Computed values

Formula & Symmetry & System & Method & Remark & Mean lattice thermal conductivity at 300 K by the Boltzmann equation in a learned potential [W/(m K)] & Lattice thermal conductivity in its best direction at 300 K by the Boltzmann equation in a learned potential [W/(m K)] & Lattice thermal conductivity in its worst direction at 300 K by the Boltzmann equation in a learned potential [W/(m K)] & Ratio of the best direction's lattice thermal conductivity to the worst's at 300 K by the Boltzmann equation in a learned potential & Mean lattice thermal conductivity with one isotope of each element at 300 K by the Boltzmann equation in a learned potential [W/(m K)] & Lattice thermal conductivity along a at 300 K by the Boltzmann equation in a learned potential [W/(m K)] \\
\hline
NaNi$_{3}$O$_{6}$ & Cmcm & temperature: 300 & Boltzmann equation in PET-OMat, on a structure that the potential relaxed and DFT didn't & without scattering by spins & 6.82 & 9.86 & 0.96 & 10.32 & 7.02 & 9.86 \\